Computed values

Q: What does r2SCAN+SOC give for Sc4BBi2(001) (I4/mmm, no. 139) (15.0 Å film)?
A: The electronic DOS in a window of about ±0.2 eV centered on the Fermi energy is 0.712 states/eV per atom.

Task: estimate the HSE result for the (11-20) surface of ZnAlAsSe (R3m) (4.0 Å film).
Answer: calculated minimum vertical band gap 3.357 eV

Task: estimate the GGA-PBEsol result for ordered Hf0.5Zr1.5Pd (P4mm, no. 99).
Answer: lowest zone-center optical phonon frequency (negative if imaginary) 71.61 cm^-1

Task: estimate the PET-MAD-S 1.6 (machine-learned potential) result for Ca incorporated on the Zr sublattice (CaZr) (15-fold site) in Mn5Si3-type Zr5Si3 (1 in 20).
Answer: substitutional energy 1.50 eV

Q: What does r²SCAN give for Si substituting for Bi in Sc6MnBi2 (P-62m) (16.7% Si)?
A: The unit cell dimension a is 7.631 Å, the lattice parameter c is 3.983 Å, the mean dopant–neighbour distance over the 9 closest atoms is 2.947 Å and the change in average atomic volume is -2.308 %.

Task: estimate the HSE result for magnesium lead sulfide (MgPb6S7) (P-1, no. 2).
Answer: calculated largest energy gap near the Fermi level 1.258 eV and calculated occupied-unoccupied gap 1.258 eV

Q: What does HSE give for the (100) facet of Ba2SrAg intermetallic (Pnma, no. 62) (8.5 Å film)?
A: The work function Φ is 2.22 eV.

Q: What does SevenNet-l3i5 (machine-learned potential) give for BaSrBi2NiTe2O12 (R3, no. 146)?
A: The Voigt–Reuss–Hill shear modulus is 42.49 GPa, the E_Hill is 107.7 GPa, the frequency of the highest optical mode at Γ in the computed cell is 665.5 cm^-1, the formation energy referenced to the R-3 phases of Ba2Bi2NiTe2O12 and Sr2Bi2NiTe2O12 is 3.928 meV/atom, the Poisson's ratio (Voigt–Reuss–Hill average) is 0.268 and the isotropic aggregate V_P is 4.280 km/s.

Task: estimate the PBEsol+U result for neutral interstitial H (H_i) in SrCuO6I (P312, no. 149) (27-atom cell).
Answer: net spin magnetisation per cell 4.999 Bohr magnetons and maximum atom-resolved spin moment 0.919 Bohr magnetons

Q: What does PET-OMat-S (machine-learned potential) give for CSnPb2 (Pmn2_1, no. 31)?
A: The frequency of the highest optical mode at Γ in the computed cell is 518.6 cm^-1.

Task: estimate the PET-OMat-S (machine-learned potential) result for Lu incorporated on the Y sublattice (LuY) (site 2 of 2) in LaY4Cu5 intermetallic (P4/mmm, no. 123) (1 in 16).
Answer: substitutional energy -0.06 eV

Q: What does optB88-vdW give for As incorporated on the Te sublattice (AsTe) (next to 3 Ta) in TaW3Se6Te2 (P3m1, no. 156) (1 in 6) (remark: doubtful: it includes the strain energy of another functional's geometry)?
A: The substitutional energy is 0.41 eV.